Calculated properties

r²SCAN+rVV10//rev-vdW-DF2 predicts that the reaction Ru(MeCp)2* → Ru(cyclo[C(CH2)CHCHCHCH])(MeCp)* + H* on Ru(0001) precovered with 1.3 (MeCp) per nm² (1.59 nm² cell) (remark: the same calculation in rev-vdW-DF2 missed its lab check on clean surfaces' barriers; any barrier to entering the layer is left out) has an energy of the transition state relative to the gas-phase reactant of -0.68 eV.